Within r2SCAN+rVV10, rhombohedral RbCd₄P₃ [R3̄m, no. 166] is found to have an effective mass of electrons of 0.09 m0.
Within r2SCAN, monoclinic MgCd₂NpO₆ [P2₁/c, no. 14] is found to have an effective mass of electrons of 10.00 m0.